Simulation summary

crystal; symmetry; functional; remark; result
cubic In2O3(100)/tetragonal AgYTe2(001) heterostructure; -; r2SCAN+rVV10 with HSE06 band edges; -; "barrier height for holes going from In2O3 to AgYTe2 -3.18 eV; barrier height for electrons going from AgYTe2 to In2O3 -2.02 eV"
cubic MgRh2O4(100) deposited on orthorhombic RuAs2(101); -; r2SCAN+rVV10; -; "interface separation energy 2.44 J m⁻²; minimum distance across the interface d_min 1.84 angstrom; interface dipole (ID) 0.741 eV"
monoclinic LaTaO4(100) deposited on tetragonal ZnSnP2(110); -; r2SCAN+rVV10; -; "interface separation energy 0.887 J m⁻²; minimum distance across the interface d_min 2.10 angstrom; interface dipole (ID) -1.43 eV"
rhombohedral oxyfluoride-type YOF(0001) with a Co(0001) overlayer; -; r2SCAN+rVV10 with HSE06 band edges; -; n-type barrier height 3.08 eV
L12 ThRh3(110) deposited on hexagonal SrCuAs(10-12); -; r2SCAN+rVV10; -; "minimum distance across the interface d_min 2.40 angstrom; interface dipole (ID) 1.03 eV"
orthorhombic LaYO3(100) deposited on hexagonal MoSe2(0001), fit 2; -; r2SCAN+rVV10; -; "interface separation energy 0.456 J m⁻²; minimum distance across the interface d_min 3.02 angstrom; interface dipole (ID) -0.161 eV"
face-centered cubic Ag(110) deposited on orthorhombic Sr2SnS4(010); -; r2SCAN+rVV10; -; "minimum distance across the interface d_min 2.53 angstrom; interface dipole (ID) 1.03 eV"
Ra3Lu4O9(02-27) slab; R-3m; r²SCAN; -; E_surf 1.05 J m⁻²
B1 MgO(100) deposited on rhombohedral RbYS2(0001); -; r2SCAN+rVV10; -; "interface separation energy 0.135 J m⁻²; minimum distance across the interface d_min 3.87 angstrom; interface dipole (ID) 0.115 eV"
α-Co2Si(100) on top of cubic Ca3BiN(110); -; r2SCAN+rVV10 with HSE06 band edges; this method failed a lab check: a barrier's change between two metals on one substrate; n-type barrier height 0.456 eV
WC-type ZrTe(10-10) deposited on tetragonal MgSiAs2(101); -; r2SCAN+rVV10; this method failed a lab check: work of separation; interface separation energy 0.426 J m⁻²
single-layer WS2/RuAl(110) interface; -; r2SCAN+rVV10 with HSE06 band edges; this method failed a lab check: a barrier's change between two contacts, against spectra; "n-type barrier height 0.848 eV; p-type barrier height 1.22 eV"
hexagonal MoC(10-10) deposited on cubic ZnGa2O4(110); -; r2SCAN+rVV10; this method failed a lab check: work of separation; interface separation energy 1.41 J m⁻²
α-Ta(111) deposited on orthorhombic V2MoO8(010); -; r2SCAN+rVV10; -; "minimum distance across the interface d_min 2.00 angstrom; interface dipole (ID) -2.78 eV"
cubic InAs(110) deposited on tetragonal Bi2O2Te(103); -; r2SCAN+rVV10; -; "interface separation energy 0.763 J m⁻²; minimum distance across the interface d_min 2.17 angstrom; interface dipole (ID) 0.215 eV"
face-centered cubic Ag(100) on top of cubic CaTe(100); -; r2SCAN+rVV10 with HSE06 band edges; this method failed a lab check: a barrier's change between two metals on one substrate; "n-type barrier height 0.664 eV; p-type barrier height 1.36 eV"
MoTeSe/MoTe2 vdW heterojunction; -; r2SCAN+rVV10 with HSE06 band edges; this method failed a lab check: barrier for holes; barrier height for holes going from MoTe2 to MoTeSe 0.617 eV
YCu2Si2(101) slab; I4/mmm; r²SCAN; -; vacuum work function 3.15 eV
PrRh2Ge2; I4/mmm; r²SCAN; -; K0 131 GPa
orthorhombic CuSe2(010) deposited on tetragonal Cu2ZnGeS4(001); -; r2SCAN+rVV10; this method failed a lab check: work of separation; interface separation energy 0.506 J m⁻²
wurtzite-type BeO(10−10) with a Cu(111) overlayer; -; r2SCAN+rVV10; this method failed a lab check: a work of adhesion's change between two substrates; "work of interfacial separation per unit area 0.680 J m⁻²; min(W_sep, 2γ_metal) 0.683 J m⁻²; wetting angle 129 deg"
bct In(101) deposited on cubic AcH2(110); -; r2SCAN+rVV10; -; "interface separation energy 1.26 J m⁻²; minimum distance across the interface d_min 2.99 angstrom; contact potential difference Φ(In) − Φ(AcH2) 2.09 eV"
ZrNI/ZrNCl vdW heterojunction; -; HSE06 with r2SCAN's spin-orbit shift; -; "calculated bandgap of ZrNCl 2.88 eV; calculated bandgap of ZrNI 1.17 eV"
D019 Ti3Al(0001) deposited on tetragonal InGaAs2(100) [zincblende (110)]; -; r2SCAN+rVV10; -; "minimum distance across the interface d_min 2.41 angstrom; interface dipole (ID) -0.254 eV"